Compound	Space group	System	Functional	Remark	γ_surf [J/m²]
HfTi2Al2	P4/mbm	(100) surface plane, 11.1 Å film	DFT (r2SCAN)	-	2.13
Ba2CaNbO6	C2/m	(010) surface plane, 8.9 Å film	DFT (r2SCAN)	-	1.08
Cr3N2	R-3c	(0001) surface plane, 7.1 Å film	DFT (PBEsol)	-	2.37
WAlO4	C2/m	(110) surface, 9.7 Å film	r²SCAN+rVV10	-	1.86
RbAuSeS2	C2/c	(010) surface plane, 12.4 Å film	PET-MAD-S 1.6+D3(BJ) (machine-learned potential)	-	0.22
MgZnS2	Pmn21	(100) surface, 11.7 Å film	DFT (r2SCAN)	-	0.54
RuIr2Co	I4/mmm	(100) surface plane, 7.5 Å film	hybrid DFT (HSE06)	doubtful: it includes the strain energy of another functional's geometry	2.78
Y5Bi4S	I4/m	(110) surface plane, 13.6 Å film	hybrid DFT (HSE06)	doubtful: it includes the strain energy of another functional's geometry	0.80
CaPdAlSi2	I-4m2	(100) surface plane, 6.1 Å film	N12	-	1.40
BaCaZn2Ge2	P-3m1	(11-20) surface, 8.7 Å film	DFT (r2SCAN)	doubtful: it includes the strain energy of another functional's geometry	0.84
In2SbSe	P4/mmm	(110) surface plane, 11.9 Å film	DFT (LDA)	doubtful: it includes the strain energy of another functional's geometry	0.38
La3Cu2Zn7	C2/m	(100) surface plane, 4.4 Å film	r²SCAN+SOC	doubtful: it includes the strain energy of another functional's geometry	1.03
Sr2CaBN3	P4/mmm	(110) surface, 13.0 Å film	hybrid DFT (HSE06)	-	0.50
3R-ScAgO2	-	(11-20) surface plane, 6.4 Å film	DFT (PBEsol)	-	1.04
oP10-chromium tetraboride	-	(001) surface plane, 5.7 Å film	DFT (LDA)	doubtful: it includes the strain energy of another functional's geometry	3.54
SrTiN2	P4/nmm	(100) surface plane, 9.6 Å film	DFT (PBEsol)	-	1.34
MoRu3Ni2	Amm2	(010) surface, 5.3 Å film	PET-OMat-S (machine-learned potential)	-	2.66
GaVO4	Cmcm	(110) surface, 4.6 Å film	DFT (PBEsol)	-	0.66
CoI2O6	P21	(001) surface plane, 9.3 Å film	r²SCAN+rVV10	doubtful: it includes the strain energy of another functional's geometry	0.74
MgIr4	I4/m	(110) surface plane, 12.9 Å film	DFT (PBEsol)	-	3.41
YPd3Au4	I4/mmm	(100) surface plane, 10.2 Å film	vdW-DF2	doubtful: it includes the strain energy of another functional's geometry	0.87
V3Cr4	R3m	(11-20) surface plane, 4.0 Å film	hybrid DFT (HSE06)	doubtful: it includes the strain energy of another functional's geometry	3.32
Cr2Rh2C	R-3m	(10-11) surface plane, 9.3 Å film	DFT (r2SCAN)	doubtful	2.04
Ca6Sn2O	Fm-3m	(111) surface plane, 5.6 Å film	SevenNet-l3i5+D3(BJ) (machine-learned potential)	-	0.66